Y2Zn4AlGa3 (space group C222) by r2SCAN meta-GGA → calculated density 6.253 g/cc, mean NN distance 2.584 Å, lattice parameter a 5.766 Å, b-axis length 10.84 Å, length of lattice vector c 5.737 Å, mean nearest-neighbour (NN) distance of gallium for a coordination number of 4 2.542 Å
Cu2SnSb (space group R3m) by MACE-MPA-0 (machine-learned potential) (remark: without LO-TO splitting) → maximum zone-center phonon frequency (no LO-TO splitting) 143 cm⁻¹
Zn6S5Se (space group P3m1) by DFT (PBEsol) → theoretical minimum direct energy gap 1.560 eV
RuPt4 (space group I4/m) by r2SCAN meta-GGA (remark: without LO-TO splitting) → maximum zone-center phonon frequency (no LO-TO splitting) 178 cm⁻¹